1. Cs2Cu2ZrSe4 (C222): r2SCAN+rVV10 density 5.26 g/cm³, energy above competing phases 13 meV/atom, cohesive energy 4.13 eV/atom
2. hexagonal sodium hydride (NaH) (P6_3/mmc, no. 194): DFT (PBE) computed band gap 3.3 eV
3. tetragonal InAlTe2 (I4/mcm, no. 140): r2SCAN meta-GGA energy of formation -0.5 eV/atom
4. Hf3O4F4 (Cmmm): PBE0 energy of formation -3.8 eV/atom
5. orthorhombic iron(III) arsenate (FeAsO4) (Imma, no. 74), element: Li: the filling of voids (r2SCAN+U), in part estimated by learned potentials energy above rivals once filled with Li 57 meV per atom
6. ScPtBi (F-43m): r2SCAN meta-GGA volume 23 Å³/atom
7. Li3Co2Fe2O8 (C2/m): PBE+U volume 9 Å³/atom
8. CrAg6Ge6 (P-3m1): DFT (PBE) volume 18 Å³/atom
9. orthorhombic bismuth iron oxide (BiFeO3) (Pbam, no. 55): r2SCAN+U largest atomic moment 3.75 μB, magnetisation 0.00 T, lead of parallel spins over the best other order -246 meV per magnetic atom; vs measured: BiFeO3 (perovskite, R3c): ordered moment 3.7 μB (for Fe, neutron diffraction); BiFeO3 (rhombohedral R3c): saturation magnetisation 0.0149 T (film, 298 K, weak ferromagnetism, maximum field 30 kOe, substrate contribution subtracted, magnetic hysteresis loop)
10. tetragonal Cs2Cu2TiSe4 (P4_2/mcm, no. 132): HSEsol energy of formation -1.1 eV/atom
11. rhombohedral Sr2BN2Br (R-3m, no. 166): r2SCAN meta-GGA shear modulus 17 GPa, Young's modulus 46 GPa
12. tetragonal cobalt diiodide (CoI2) (I-4, no. 82): r2SCAN+U computed least direct gap 2.51 eV
13. cubic RhHg (Pm-3m, no. 221): r2SCAN meta-GGA volume 17 Å³/atom
14. monoclinic CaFe2ZrO6 (C2/c, no. 15): r2SCAN meta-GGA density 4.33 g/cm³, cohesive energy 6.03 eV/atom
15. ThCr2Si2-type HoIr2Si2: r2SCAN meta-GGA volume 16 Å³/atom
16. cubic Ti3Re (Fm-3m, no. 225): r2SCAN meta-GGA net moment 0.6 μB/atom
17. Ca4Cu2Mn9O24 (Cm): r2SCAN meta-GGA net moment 0.0 μB/atom
18. Fe2Co4AlAs (P4/mmm): r2SCAN meta-GGA energy of formation -0.3 eV/atom
19. monoclinic Ca2TiReO6 (P2_1/c, no. 14): r2SCAN meta-GGA computed band gap 0.4 eV
20. Li2AlCrS4 (P2/c): DFT (PBE) volume 16 Å³/atom
21. tetragonal Cs2Sr(O2)2 (I-42d, no. 122): PET-MAD, harmonic (on a structure that the potential relaxed and DFT didn't) lowest optical phonon at Γ (negative if imaginary) by a learned potential 43 cm⁻¹, highest phonon at Γ without the LO shift by a learned potential 828 cm⁻¹, lowest phonon among the waves that double the cell (negative if imaginary) by a learned potential 40 cm⁻¹, most imaginary phonon (negative, or 0 if there is none) by a learned potential 0 cm⁻¹, top of the phonon spectrum by a learned potential 832 cm⁻¹, mean phonon frequency by a learned potential 234 cm⁻¹
22. monoclinic Li4TiTcO6 (C2, no. 5): r2SCAN meta-GGA volume 9 Å³/atom
23. Ca3V2O8 (C2/m): r2SCAN meta-GGA density 3.46 g/cm³, energy above competing phases 0 meV/atom, cohesive energy 6.02 eV/atom; vs measured: Ca3V2O8 (II, trigonal, R3c): density 3.172 g/cm³
24. Rh3H8 (I4/mmm): r2SCAN meta-GGA computed band gap 0.0 eV